According to HSE06 on r²SCAN geometries, an O atom (bonded to 1 In and 2 Ga; to 2 In and 2 Ga without the defect; 3.73 Å from the defect) at an O vacancy holding one H (charge -1; as H on metal; the missing O was bonded to 1 In and 2 Ga; nearest metals In at 1.9 Å, Ga at 2.0 Å, Ga at 2.8 Å, Ga at 3.5 Å and Ga at 3.6 Å) in amorphous In-Ga mixed oxide with a molar In-to-Ga ratio of 1:5 (remark: such values missed their lab check; a learned potential made the glass; it may ionize in a larger cell; metals trap two of the electrons, and in HSE06 such forms are almost never as stable as charge +1; the sign means little, as η is near 1) has a ¹⁷O quadrupole coupling C_Q (eQV_zz/h) of 3.99 MHz.
At the LAK on r²SCAN geometries level, an O atom (bonded to 3 In; 2.77 Å from the defect) at an O vacancy with one H 2.6 Å away (charge -1; as H on metal; the missing O was bonded to 3 In and 1 Zn; the metals nearest to the vacant site are Ga at 1.7 Å, In at 1.7 Å, In at 2.5 Å, In at 2.9 Å and Zn at 3.2 Å) in amorphous In-Ga-Zn-O (In:Ga:Zn = 4:1:1) (remark: such values missed their lab check; a learned potential made the glass; metals trap two of the electrons, and in HSE06 such forms are almost never as stable as charge +1; the sign means little, as η is near 1) shows a ¹⁷O quadrupole coupling C_Q (eQV_zz/h) of -3.01 MHz.
According to LAK on r²SCAN geometries, an O atom (bonded to 2 In and 1 Ga at 1.85 to 2.12 Å) in amorphous In-Ga mixed oxide with a molar In-to-Ga ratio of 2:1 (defect-free, quenched sample 4) (remark: such values missed their lab check; a learned potential made the glass) has a ¹⁷O quadrupole coupling C_Q (eQV_zz/h) of 5.19 MHz.
According to LAK on r²SCAN geometries, an O atom (bonded to 3 In and 1 Ga; 3.74 Å from the defect) at an O vacancy (charge 0; the missing O was bonded to 3 In and 1 Ga; nearest metals Ga at 1.6 Å, In at 2.1 Å, In at 2.6 Å, In at 2.6 Å and Ga at 3.6 Å) in amorphous In-Ga mixed oxide with a molar In-to-Ga ratio of 1:1 (remark: such values missed their lab check; a learned potential made the glass) has a ¹⁷O quadrupole coupling C_Q (eQV_zz/h) of -1.52 MHz.
At the r2SCAN level, an O atom (bonded to 2 In and 1 Ga; 2.99 Å from the defect) at an O vacancy holding one H (charge +1; as H on metal; the missing O was bonded to 2 In and 1 Ga; nearest metals Ga at 1.9 Å, In at 1.9 Å, In at 2.5 Å, Ga at 2.9 Å and Zn at 3.0 Å) in amorphous In-Ga-Zn oxide (In:Ga:Zn = 2:3:1) (remark: such values missed their lab check; a learned potential made the glass) shows a ¹⁷O quadrupole coupling C_Q (eQV_zz/h) of 4.20 MHz and an asymmetry parameter η of the electric field gradient tensor of 0.54.
At the LAK on r²SCAN geometries level, an O atom (bonded to 2 In and 1 Ga; 2.91 Å from the defect) at an O vacancy holding one H (charge +1; as H on metal; the missing O was bonded to 2 In and 1 Ga; nearest metals Ga at 1.8 Å, In at 2.2 Å, In at 2.3 Å, In at 3.6 Å and Ga at 3.7 Å) in amorphous In-Ga-Zn-O (In:Ga:Zn = 3:2:1) (remark: such values missed their lab check; a learned potential made the glass) shows a ¹⁷O quadrupole coupling C_Q (eQV_zz/h) of 4.06 MHz.
At the r2SCAN level, an O atom (bonded to 2 In and 1 Ga; 2.91 Å from the defect) at an O vacancy (charge 0; the missing O was bonded to 2 In and 1 Ga; nearest metals Ga at 1.5 Å, In at 1.8 Å, In at 2.3 Å, Ga at 3.4 Å and Ga at 3.4 Å) in amorphous In-Ga mixed oxide with a molar In-to-Ga ratio of 1:2 (remark: such values missed their lab check; a learned potential made the glass) shows a ¹⁷O quadrupole coupling C_Q (eQV_zz/h) of 5.81 MHz and an asymmetry parameter η of the electric field gradient tensor of 0.32.
At the HSE06 on r²SCAN geometries level, an O atom (bonded to 3 Ga; 2.52 Å from the defect) at an O vacancy holding one H (charge +1; as H on metal; the missing O was bonded to 1 In and 2 Ga; nearest metals Ga at 2.0 Å, In at 2.1 Å, Ga at 2.2 Å, Ga at 3.1 Å and In at 3.6 Å) in amorphous In-Ga-Zn-O (In:Ga:Zn = 1:4:1) (remark: such values missed their lab check; a learned potential made the glass) shows a ¹⁷O quadrupole coupling C_Q (eQV_zz/h) of 5.57 MHz.
At the HSE06 on r²SCAN geometries level, an O atom (bonded to 4 In; 3.09 Å from the defect) at an O vacancy (charge 0; the missing O was bonded to 1 In and 2 Zn; nearest metals Zn at 1.6 Å, Zn at 1.6 Å, In at 1.8 Å, In at 3.1 Å and In at 3.6 Å) in amorphous In-Zn oxide (In:Zn = 5:1) (remark: such values missed their lab check; a learned potential made the glass) shows a ¹⁷O quadrupole coupling C_Q (eQV_zz/h) of 3.76 MHz.
At the LAK on r²SCAN geometries level, an O atom (bonded to 1 Ga and 3 Zn; 2.93 Å from the defect) at an O vacancy holding one H (charge -1; as H on metal; the missing O was bonded to 1 Ga and 2 Zn; nearest metals Zn at 1.4 Å, Ga at 1.6 Å, Zn at 2.3 Å, Zn at 3.2 Å and Zn at 3.3 Å) in amorphous Ga-Zn mixed oxide with a molar Ga-to-Zn ratio of 1:2 (remark: such values missed their lab check; a learned potential made the glass; metals trap two of the electrons, and in HSE06 such forms are almost never as stable as charge +1) shows a ¹⁷O quadrupole coupling C_Q (eQV_zz/h) of -2.40 MHz.
At the LAK on r²SCAN geometries level, an O atom (bonded to 3 Ga; 3.40 Å from the defect) at an O vacancy (charge 0; the missing O was bonded to 3 Ga; nearest metals Ga at 1.6 Å, Ga at 1.7 Å, Ga at 2.3 Å, Ga at 3.2 Å and Ga at 3.3 Å) in amorphous Ga-Zn oxide (Ga:Zn = 5:1) (remark: such values missed their lab check; a learned potential made the glass; includes a lasting rearrangement of the glass) shows a ¹⁷O quadrupole coupling C_Q (eQV_zz/h) of 5.36 MHz.
At the LAK on r²SCAN geometries level, an O atom (bonded to 1 In, 1 Ga and 1 Zn at 1.84 to 2.10 Å) in amorphous In-Ga-Zn-O (In:Ga:Zn = 1:2:1) (defect-free, quenched sample 8) (remark: such values missed their lab check; a learned potential made the glass) shows a ¹⁷O quadrupole coupling C_Q (eQV_zz/h) of 4.50 MHz.